First-principles data

crystal & case & theory & remark & Arrhenius activation energy of the gaseous product's desorption step, 250 °C [eV] & decadic logarithm of the rate constant for release of the gaseous product from the surface in s⁻¹ at 250 °C \\
\hline
amorphous HfO2 surface with an OH density of 6.7 nm⁻² & reaction O-H* + Hf(NO3)4 → O-Hf(NO3)3* + HNO3 at a full inhibitor layer of acetylacetone (enol) (bound by Hacac + OH* → C5H7O2* + H2O; 3.3 per nm²), 1.19 nm² surface unit cell, gas-phase pressure of 10 Pa & transition-state theory on optB88-vdW//r²SCAN+rVV10 & not checked against measurements; one patch of a glass that a learned potential made; the inhibitors move aside, over an unknown barrier; with estimated vibrations & 0.79 & 9.9 \\
methyl-terminated amorphous SiO2 with residual OH (2.8 Si-CH3 and 1.4 OH per nm²), a model of SiOCH & reaction O-H* + Mn(iPr-amd)2 → O-Mn(iPr-amd)* + HiPr-amd (Mn(iPr-amd)2 = bis(N,N'-diisopropylacetamidinato)manganese), 1.45 nm² surface unit cell, gas-phase pressure of 10 Pa & transition-state theory on HSE06-D3(BJ)//r²SCAN+rVV10 & not checked against measurements; an upper limit; one patch of a glass that a learned potential made; the slab may have a lower form & 1.55 & 4.9 \\